Simulation summary

We ran HSE06 on r2SCAN geometries on an O atom (bonded to 3 Ga; 2.76 Å from the defect) at an O vacancy holding one H (charge +1; as H on metal; the missing O was bonded to 4 Ga; nearest metals Ga at 1.9 Å, Ga at 2.1 Å, Ga at 2.5 Å, Ga at 2.7 Å and Ga at 3.0 Å) in amorphous In-Ga-O with In:Ga = 1:5 (remark: such values missed their lab check; a learned potential made the glass; the structure isn't a minimum in HSE06; includes a lasting rearrangement of the glass) and found that its oxygen-17 quadrupolar coupling C_Q is 7.02 MHz.
When rock-salt AlN co-doped with 12.5 at.% Zn and 12.5 at.% Ge (cation basis) (stress-free, one quasi-random Al36Zn6Ge6N48 cell) is calculated with DFT-r2SCAN (remark: not checked against measurements), the a-axis length is 4.093 Å.
When gaseous Cr(tBu-amd)2(C5H7N2) (C5H7N2 has SMILES Cc1cc(C)[n-]n1) (from the crystal with space group P21/c, 4 formula units per primitive cell) is calculated with rev-vdW-DF2, the total dipole moment μ_tot is 0.68 D and the average Cr-N bond distance is 2.038 Å.
When an ordered monolayer of the amine C18H39N (R-NH2 → RNH2*, R = octadecyl) on Al2O3(1-102) (α phase, clean surface) is calculated with optB88-vdW on rev-vdW-DF2 geometries (remark: not checked against measurements; a small difference, which magnifies errors), the reaction energy per additional molecule as coverage goes from 2.74 to 4.11 nm⁻² (negative if favourable) is -4.2 eV.
We ran ωB97M-V/SMD//B3LYP-D4 with no outer waters on the aqueous conversion of [Zn(C6H6NO6)(H2O)2]⁻ (distorted octahedral, singlet, ligand bound by 1 amine N and 3 carboxyl O) to [Zn(C6H6NO6)(H2O)3]⁻ (octahedral, singlet, ligand bound by 1 amine N and 2 carboxyl O) (balanced by liquid water; ligand, in any protonation state: nitrilotriacetate) (remark: not checked against measurements) and found that its ΔG°(25 °C) is 25.5 kJ mol⁻¹.
When lithium replacing hafnium (LiHf) in 1T-hafnium disulfide is calculated with DD-RSH-CAM (remark: a charge may not be stable), the (+2/+1) level relative to the valence band maximum is 0.29 eV and the (+2/+1) level's depth below the conduction band minimum is 1.77 eV.
When N on O's site in monoclinic ZrO2 [P21/c] (on the O site with 3 Zr neighbours at a mean 2.09 Å, net spin 0 μB at charge +1 and 1 μB at charge 0) is calculated with DFT-r2SCAN (remark: one charge is never the lowest (negative U); a lower electronic state was found; one vibration describes it poorly; from an extrapolated curve; such barriers missed their lab check, and real ones can be far lower), the classical barrier for electron capture at charge state +1 (configuration-coordinate diagram) is 0.05 eV.
We ran DFT-HSE06 on interstitial N near the interface of amorphous HfO2 on amorphous In3GaZn2O8 (0.6 Å into the amorphous In3GaZn2O8 from interface 2, bonded to 2 O at charge +3, bonded to 2 Hf + 1 In + 1 O at charge -1) (remark: one site in one model; a metastable level; the glass itself may hold the carrier; includes a wider rearrangement of the stack; not converged with the cell's size; this method missed its lab check) and found that its Et − Ev (+2/0), a-In3GaZn2O8 is 2.00 eV.
When a lithium–lithium defect pair (LiMg–LiMg) in cubic magnesium oxide [Fm-3m] (charge -1, spin 1/2, about C2v symmetry, nucleus: Mg with 6 O at 2.07 to 2.13 Å, 2.13 Å from the atom with the most spin, mean of 2 alike) is calculated with PBEsol on HSE06 geometries (remark: HSE06, which gave the structure, may spread the hole too far; the isotropic part lacks core polarization), the ²⁵Mg isotropic hyperfine coupling constant is 1.78 MHz and the axial component b of the ²⁵Mg hyperfine tensor (A∥ = A_iso + 2b) is -0.12 MHz.
We ran TASK on an O vacancy with added H and F near the interface of SiO2 on the polar faces of 4H-SiC (0.9 Å into the amorphous SiO2 from interface 1, the Si face, (0001), of 4H-SiC against SiO2) (remark: one site in one model; shallow levels aren't counted; its depth differs with its charge) and found that its stable charge state in the p-type limit (EF at the top of the 4H-SiC valence band) is 2 e and its q at EF = E_CBM (4H-SiC) is 0.00 e.
When a Ge DB (O_3 back-bonds) with added H near the GeO2/Ge(001) interface (3.6 Å into the amorphous GeO2 from interface 2) is calculated with HISS (remark: one site in one model; a nearby site is lower; a lower state of another sort isn't counted; a lower structure may be missing; not checked against measurements), the Eb(H) at constant q = 0 (vs. free H atom, Eb > 0 means bound) is 3.69 eV and the binding energy relative to an isolated H atom with the Fermi level at Ge midgap (positive = bound) is 3.69 eV.
When an F atom (bonded to In of the surface) of the adsorbed product of the step WF6 → WF5* + F* on bare InAs(110) surface (coverage 0.64 per nm²) is calculated with PBEsol ΔSCF on r2SCAN+rVV10 geometries (remark: its lab check passed, but had no case like this; the product may have lower forms), the binding energy Eb of the fluorine 1s level with respect to the vacuum level of the surface without adsorbates (calibrated to one measured line) is 687.31 eV.
When Si2Cl6* → 2 SiCl3* over the (111) face of C54-structured TiSi2, Si-terminated and bearing 3.7 N(CH3)2 per nm² (1.36 nm² cell) is calculated with harmonic transition-state theory on rev-vdW-DF2 (remark: this method missed its lab check on clean surfaces' barriers; only an estimate, as no saddle converged; may be too fast, as any rise to the separated fragments isn't counted), the log10(kf/s⁻¹) at 200 °C is -5.5, the log10(kf/s⁻¹) at 300 °C is -2.0, the log10(kf/s⁻¹) at 400 °C is 0.5 and the log10 of the reactive sticking probability at 300 °C, assuming no blocking by the layer is -15.1.
We ran r2SCAN+rVV10 on an MFM capacitor at V = 0 (film: Pca21 Hf0.5Zr0.5O2 (001), both electrodes: W (110)) (8 cation planes thick, ordered alloy, bcc W strained to fit the film, abrupt single-domain model, polarization counted from cubic fluorite, with Ti in place of the metal of the electrode's first plane at its top interface, polarized toward the top interface) (remark: not checked against measurements; a band edge is near the Fermi level in r2SCAN+rVV10, so carriers may spill into the film) and found that its electric field across the film thickness (negative when opposing the polarisation) is -6.2 MV/cm.
We ran DFT-HSE06 on H interstitial in 1:1:2 (In:Ga:Zn) amorphous In-Ga-Zn oxide (mean over 8 sites with 1 Ga + 1 Zn around the site, Fermi level at the conduction band minimum, against ½H2) (remark: a learned potential made the glass; not checked against measurements) and found that its E_form at charge -1 (only hydride sites included at charge -1) is 1.08 eV.
We ran optB88-vdW//rev-vdW-DF2 on the reaction Sc(Cp)* → Sc(cyclo[CCHCHCHCH])* + H* on Al/Sc-terminated Al3Sc(111) precovered with 6.9 Sc per nm² (1.16 nm² cell) (remark: the same calculation in rev-vdW-DF2 missed its lab check on clean surfaces' barriers) and found that its coverage-induced shift of the transition-state energy from its clean-surface value, both relative to the gas phase is -1.52 eV.